Simulation summary

[PBE] Mo2SSe3, sheet, +1% uniaxial strain along a shortest lattice vector: ΔE vs. the undeformed cell = 0.896 meV/atom, 2D uniaxial stress σ (positive in tension) = 1.035 N/m
[r2SCAN] cubic Ag3CuI4 (space group #215), (110) in-plane biaxial strain of +0.8% (remark: doubtful: it includes the strain energy of another functional's geometry): ΔE vs. the undeformed cell = 1.636 meV/atom
[PET-OMat-S (machine-learned potential)] beta-LiGaO2, +1% equibiaxial strain in (010), other strain components zero: ΔE vs. the undeformed cell = 1.424 meV/atom, average of the two in-plane principal stresses (tension taken as positive) = 1.990 GPa
[PET-OMat-S (machine-learned potential)] NaNCO (space group R3m), +0.8% uniaxial strain along [0001]: ΔE vs. the undeformed cell = 0.230 meV/atom, longitudinal stress in uniaxial tension (+) or compression (−) = 0.603 GPa